DFT results

DFT (r2SCAN) gives Ru substituting for Cu in Nb3Mo3CoCu (R3) (1 in 4) a lattice parameter a of 7.049 angstrom, a unit cell dimension c of 8.661 angstrom, an average nearest-neighbor distance at the 12-coordinate dopant site of 2.808 angstrom and a relative change in volume per atom of 0.538 %. DFT (r2SCAN) gives rhombohedral YNbNi2Sn2 (R3m) a lattice parameter a of 4.322 angstrom and a unit cell dimension c of 21.67 angstrom.